Ru(0001), with a quarter layer of O in hcp hollows (2×2), N atom (in C3H9AlN; bonded to 3 C and Al) of reacted AlH3(NMe3) (split into C3H11AlN (on O and Ru) and H (on Ru)), coverage 0.99 per nm²
functional: PBEsol ΔSCF on r2SCAN+rVV10 geometries
remark: its lab check passed, but had no case like this; other products may be lower; the hole is probably overscreened in this small cell
N 1s binding energy (referenced to the Fermi level, calibrated to one measured line): 401.73 eV

amorphous In-Ga-Zn-O (In:Ga:Zn = 4:1:1), In atom (bonded to 5 O at 2.05 to 2.26 Å), quenched structure 2, no defects
functional: LAK on r2SCAN geometries
remark: such values missed their lab check, which had only other elements; a learned potential made the glass
C_Q(¹¹⁵In): -355 MHz

β-Si<sub>3</sub>N<sub>4</sub>(0001) surface with 6.0 NH<sub>2</sub> and 6.0 NH groups per nm², N atom (in C6H20N4Ta; bonded to 2 H and Ta; accepting an H bond from N) of the adsorbed product of the step N-Ta(NMe2)4* + NH3 → N-Ta(NH2)(NMe2)3* + HNMe2 (earlier: Ta(NMe2)5 binds at N-H and loses NMe2 as HNMe2), surface concentration Γ = 0.67 nm⁻²
functional: r2SCAN+rVV10
remark: the product may have lower forms
bond length d(N-H): 1.01 Å
bond length d(N-Ta): 2.02 Å
r(H···A) as hydrogen-bond acceptor from N–H: 2.25 Å
vertical offset Δz from the highest non-H atom of the pre-adsorption surface: 2.5 Å

α-quartz O<sub>2</sub>Si [No. 154], fluorine–arsenic complex (F<sub>O</sub>–As<sub>Si</sub>), charge state +1, total spin 1/2, approximate point group C1
functional: DD-PBE0 on HSE06 geometries
remark: this charge is never the stable one
N↑ − N↓ summed over all As atoms: 0.43 electrons
N↑ − N↓ summed over all F atoms: 0.00 electrons
N↑ − N↓ summed over all O atoms: 0.57 electrons
N↑ − N↓ summed over all Si atoms: 0.00 electrons

N_O defect in amorphous InGaZnO<sub>4</sub>, original O-site coordination: 1 Ga + 3 In at 1.83, 2.11, 2.18 and 2.27 Å, respectively
functional: HSE06 (relaxed in HSE06)
remark: a learned potential made the glass; not checked against measurements, and a related check on crystals missed; one site in one model
O vacancy filling energy relative to ½N<sub>2</sub> (q = 0 empty, q = -1 filled, E<sub>F</sub> at the CBM, negative if exothermic): 0.09 eV
O vacancy filling energy relative to ½N<sub>2</sub> (q = +2 empty, q = -1 filled, E<sub>F</sub> at the CBM, negative if exothermic): -0.59 eV

ScF<sub>3</sub>(100) (5-fold-coordinated site), reaction ScBr2* + F* → Sc vacancy + ScFBr2(g) at a top Sc atom (originally bonded to 5 F), 1.62 nm^2 surface supercell
functional: HSE06-D3(BJ)//r2SCAN+rVV10
remark: not checked against measurements; a state may be metastable; the vacancy's form may be peculiar to r2SCAN+rVV10
E<sub>des</sub> of the etch product: 5.93 eV

Co + Ta system (two neutral atoms in free space), collision: head-on, energy: CM frame, electronic state: lowest found
functional: scalar-relativistic CCSD(T)
remark: not checked against measurements; lacks spin-orbit coupling, which matters here
internuclear separation at closest approach for E = 3 eV: 1.555 Å
internuclear separation at closest approach for E = 10 eV: 1.420 Å
internuclear separation at closest approach for E = 30 eV: 1.254 Å
internuclear separation at closest approach for E = 100 eV: 1.040 Å

Si(100)-(2×1), with one H on each dimer atom, reaction Hacac → C5H8O2* (in which the surface's Si-Si bond parts; Hacac = acetylacetone (enol)), 1.18 nm² cell, gas at 10 Pa
functional: transition-state theory on r2SCAN+rVV10
remark: this method missed its lab check on sticking probabilities; the product can fall back, so it assumes a further step that takes 1 s; with estimated vibrations
log10 of the site-normalised net rate (s⁻¹) at 150 °C, parallel reactions not considered: -14.5
log10 of the site-normalised net rate (s⁻¹) at 250 °C, parallel reactions not considered: -11.9
log10 of the site-normalised net rate (s⁻¹) at 350 °C, parallel reactions not considered: -10.2
log10 of the site-normalised net rate (s⁻¹) at 450 °C, parallel reactions not considered: -9.5